Calculated properties

At the HSEsol level, RuGa2Al6 [P-62m] shows a calculated band gap of 0.00 eV.